Simulation summary

When Sr3PdSn3 (space group C2/m) is calculated with DFT (r2SCAN), the number of electrons in occupied 4d states per Pd atom is 9.5, the occupied Pd 4d band centre relative to E<sub>F</sub> is -2.78 eV, the number of electrons in occupied 5s states per Sn atom is 1.6, the occupied Sn 5s band centre relative to E<sub>F</sub> is -7.14 eV, the number of electrons in occupied 5p states per Sn atom is 3.5 and the occupied Sn 5p band centre relative to E<sub>F</sub> is -1.82 eV.